DFT results

| Crystal | Case | Method | Electronic density of states near the Fermi level (within about 0.2 eV) [states/eV per atom] |
|---|---|---|---|
| MoReS4 | sheet, +0.8% biaxial strain in its plane | WC | 0.577 |